Computed values

r²SCAN+rVV10 run on In₄GeBi₄ in I4/m, no. 87 finished: volume = 27.8 Å³/atom
DFT (r2SCAN) run on AgCd₂InS₄ in Cm, no. 8 finished: electronic permittivity by r2SCAN = 6.15
DFT (r2SCAN) run on Na₂CuAl₂ in R-3m, no. 166 finished: shear modulus = 15 GPa, Young's modulus = 36 GPa
r²SCAN+rVV10 run on AlAsO₄ in I-4, no. 82 finished: density = 2.92 g/cm³, energy above competing phases = 63 meV/atom, cohesive energy = 5.21 eV/atom; vs experiment: AlAsO4 (P3121): density = 3.25 g/cm³
DFT (PBEsol) run on Ba₂Bi in I4/mmm, no. 139 finished: volume = 42.9 Å³/atom
EOM-CCSD run on Rb₂MgBr₄ in I4/mmm, no. 139 finished: mean energy of the F centre's absorption band by EOM-CCSD = 2.63 eV, photon energy of the lowest part of the F centre's band by EOM-CCSD = 2.258 eV, splitting of the F centre's band by EOM-CCSD = 0.56 eV
DFT (r2SCAN) run on Hf₄BN₃ in Pm-3m, no. 221, dilute-limit Ir incorporation finished: heat of solution of Ir = 2.95 eV, heat of solution of Ir at saturation = 4.96 eV, change of volume by one atom of Ir = 18.4 Å³
r²SCAN+U run on Li₁₆Mn₇MoTe₈O₄₈ in R3, no. 146 finished: density = 5.19 g/cm³, energy above competing phases = 76 meV/atom
r²SCAN+U run on NiO in Fm-3m, no. 225, (100) surface finished: adsorption energy of H2O on a metal or metalloid ion = -0.61 eV, adsorption energy of NH3 on a metal or metalloid ion = -0.74 eV, adsorption energy of H2O on a metal or metalloid ion less that of NH3 = 0.13 eV
DFT (r2SCAN) run on Cu4CdZnGe2S8 in P-42m finished: density = 4.52 g/cm³, energy above competing phases = 8 meV/atom, cohesive energy = 3.63 eV/atom
DFT (r2SCAN) run on ZrZn₃ in Pm-3m, no. 221, (211) surface finished: surface energy = 1.63 J/m2
DFT (r2SCAN) run on Sc₂PTe in R-3m, no. 166 finished: calculated band gap = 0.00 eV
DFT (r2SCAN) run on La₁₆RuO₁₆Se₃S₈ in Cm, no. 8, (10-1) surface (remark: may be polar) finished: surface energy = 0.69 J/m2
r²SCAN+rVV10 run on CuIn3Sb2Te2 in P-4m2 finished: formation energy = -0.26 eV/atom
DFT (r2SCAN) run on TbRu₂Ge₂ in I4/mmm, no. 139 finished: density = 9.53 g/cm³, energy above competing phases = -90 meV/atom, states at Fermi level = 0.44 per eV per atom
r²SCANh run on Li₁₆Tl₁₅Zn₁₆MnS₃₂ in P1, no. 1 (remark: the magnetic order is undecided) finished: net magnetic moment = 0.07 μB/atom